compound; symmetry; method; remark; direct-transition absorption onset at α = 1 × 10⁴ cm⁻¹ [eV]; calculated absorption onset relative to the band gap [eV]; direct-transition absorption onset at α = 10 × 10⁴ cm⁻¹ [eV]; direct absorption coefficient at 589 nm [per μm]; ideal solar cell efficiency η (thickness L = 0.5 μm, direct absorption) [%]
Rb2TlZnCl5; I4/mcm; r²SCAN shifted to the HSE06 gap+SOC; -; 4.69; 0.00; 4.84; 0.00; 0.0
C12H15NO4S; P-1, triclinic; r²SCAN+rVV10 shifted to the HSE06 gap; -; 4.36; 0.09; 4.36; 0.00; 0.0
KHgInCl6; P-31c; r²SCAN+rVV10 shifted to the HSE06 gap; -; 4.60; 0.41; 5.16; 0.00; 0.0
C18H14N2O2; P-1; r²SCAN+rVV10 shifted to the HSE06 gap; -; 3.62; 0.12; 3.73; 0.00; 0.7
Al2S3; Cmc21; r²SCAN+rVV10 shifted to the HSE06 gap; -; 4.28; 0.61; 4.78; 0.00; 0.0
HfSnCl6; P-31c, trigonal; r²SCAN+rVV10 shifted to the HSE06 gap; -; 4.21; 0.04; 4.22; 0.00; 0.0
LaAmCl6; P-6, hexagonal; r²SCAN+rVV10 shifted to the HSE06 gap; -; 2.92; 0.09; 2.96; 0.00; 3.9
Na3Nd2YS6; C2/m, monoclinic; r²SCAN shifted to the HSE06 gap; 4f levels left out; 3.79; 0.65; 3.85; 0.00; 0.4
Na2BiIO6; P21/c, monoclinic; r²SCAN shifted to the HSE06 gap+SOC; -; 3.23; 0.65; 3.39; 0.00; 2.0
Sc(NH3)(NH2)F2; P21/c, monoclinic; r²SCAN+rVV10 shifted to the HSE06 gap; -; 6.88; 0.04; 6.92; 0.00; 0.0
Cs3CdCl5; I4/mcm, tetragonal; r²SCAN+rVV10 shifted to the HSE06 gap; -; 5.16; 0.18; 6.43; 0.00; 0.0
C3H4KN3OS3; P-1; r²SCAN+rVV10 shifted to the HSE06 gap; -; 3.37; 0.22; 3.47; 0.00; 2.1
GdScO3; R-3c, rhombohedral; r²SCAN shifted to the HSE06 gap; -; 5.63; 0.16; 5.83; 0.00; 0.0
La3O3(PO4); C2/m, monoclinic; r²SCAN shifted to the HSE06 gap; -; 5.87; 0.30; 6.77; 0.00; 0.0
InGeNbO6; P42nm, tetragonal; r²SCAN shifted to the HSE06 gap; -; 4.51; 0.78; 5.06; 0.00; 0.0
VOF3; Pm; r²SCAN+rVV10 shifted to the HSE06 gap; -; 5.08; 0.35; 5.36; 0.00; 0.0
SnCl4·8H2O; C2/c, monoclinic; r²SCAN+rVV10 shifted to the HSE06 gap; -; 5.28; 0.25; 5.58; 0.00; 0.0
La2ZnPdO6; P21/c; r²SCAN shifted to the HSE06 gap; -; 3.27; 0.33; 3.54; 0.00; 2.7
Zn2(BO3)(OH)·H2O; P1, triclinic; r²SCAN+rVV10 shifted to the HSE06 gap; -; 5.60; 0.41; 6.76; 0.00; 0.0
messelite (Ca2Fe(PO4)2·2H2O); -; r²SCAN+U shifted to the HSE06 gap; -; 5.52; 1.25; 7.97; 0.00; 0.0
CsPbHoCl6; P312, trigonal; r²SCAN+rVV10 shifted to the HSE06 gap; 4f levels left out; 5.67; 0.11; 5.72; 0.00; 0.0
Ruddlesden–Popper K3Cd2F7; -; r²SCAN shifted to the HSE06 gap; -; 6.87; 1.32; 7.61; 0.00; 0.0
RaSbO2I; Cmcm, orthorhombic; r²SCAN+rVV10 shifted to the HSE06 gap; -; 4.15; 0.73; 4.82; 0.00; 0.2
Rh(NH3)3Cl3; P21/m, monoclinic; r²SCAN+rVV10 shifted to the HSE06 gap; -; 4.49; 0.13; 4.66; 0.00; 0.0
Li3CrCl6; R-3, rhombohedral; r²SCAN+U shifted to the HSE06 gap; -; 4.22; 0.09; 4.37; 0.00; 0.0
6R-PbI2; R-3m; r²SCAN+rVV10 shifted to the HSE06 gap; -; 3.26; 0.31; 3.77; 0.00; 3.0
β-Pb3V2O8; -; r²SCAN shifted to the HSE06 gap; -; 4.18; 0.03; 4.31; 0.00; 0.0
P4O7Se; P-1; r²SCAN+rVV10 shifted to the HSE06 gap; -; 4.74; 0.16; 4.88; 0.00; 0.0
Sr2LaGa11O20; Cm, monoclinic; r²SCAN shifted to the HSE06 gap; -; 4.76; 0.20; 5.58; 0.00; 0.0
RbK2Mg3H9; R-3m; r²SCAN shifted to the HSE06 gap; -; 4.96; 1.09; 5.69; 0.00; 0.0
KBeGaBr4; P21/m; r²SCAN+rVV10 shifted to the HSE06 gap; -; 4.88; 0.24; 5.10; 0.00; 0.0
Y2O2(SeO4); I41/acd, tetragonal; r²SCAN shifted to the HSE06 gap; -; 5.22; 0.47; 5.73; 0.00; 0.0